Simulation summary

- Pb3ZrTiSnO9 [Cm], -1.5% biaxial strain in the (010) plane: AM05 hole mass (harmonic mean over directions) 0.676 m_e
- NaLi2CrF6 [No. 148]: HSE06 (remark: doubtful) hole mass (harmonic mean over directions) 7.963 m_e
- CBr4 [No. 121]: r²SCAN+D3(BJ) (remark: doubtful) hole mass (harmonic mean over directions) 1.586 m_e
- Cs3CuGe4 [No. 59]: r2SCAN (remark: doubtful) hole mass (harmonic mean over directions) 0.439 m_e
- K2Cd2STeSe [Cm], +1.5% biaxial strain in the (001) plane, other dimensions held: PBEsol (remark: doubtful) hole mass (harmonic mean over directions) 0.487 m_e
- MgZn5S6 [C222], -2% uniaxial strain along [001]: AM05 hole mass (harmonic mean over directions) 0.451 m_e
- MgBeZn2O4 [No. 121]: rMS-RPBEl hole mass (harmonic mean over directions) 0.860 m_e
- SrCuSF [No. 129]: LDA (remark: doubtful) hole mass (harmonic mean over directions) 0.814 m_e
- ordered RhSbSe0.25S0.75 [No. 146], +1.5% (0001) biaxial strain: r2SCAN hole mass (harmonic mean over directions) 0.400 m_e, energy relative to the unstrained cell 6.285 meV/atom, mean in-plane stress, positive in tension 3.506 GPa
- ordered Zn0.8Hg0.2Se0.2Te0.8 [No. 1], +2.4% (001) biaxial strain: MGGAC hole mass (harmonic mean over directions) 0.292 m_e
- LiSr2AgP2 [No. 38]: r2SCAN hole mass (harmonic mean over directions) 0.235 m_e, energy relative to the P-6m2 order -0.253 meV/atom
- BaP3 [No. 14]: revTPSS (remark: doubtful) hole mass (harmonic mean over directions) 0.756 m_e